Task: estimate the r2SCAN ΔSCF on r2SCAN+rVV10 geometries result for a surface Ir atom (bonded to 9 Ir, and to Ti and I of the adsorbate; 1.2 Å below the adsorbate-free surface's top heavy atom; one of 2 alike) beside intact adsorbed TiI4 on Ir(111)-(2×2) with 0.25 ML of O in fcc sites (coverage 0.98 per nm²) (remark: its lab check passed, but had no case like this; at best metastable, as a reacted form is lower; a bond of the surface opens).
Answer: EB(Ir 4f7/2) (EF = 0, calibrated to one experimental line) 60.39 eV, ΔEB(Ir 4f7/2) relative to the substrate line -0.42 eV, Ir 4f7/2 BE shift from the substrate line (initial-state part only) -0.44 eV and screening component of the substrate-referenced iridium 4f7/2 binding-energy shift 0.02 eV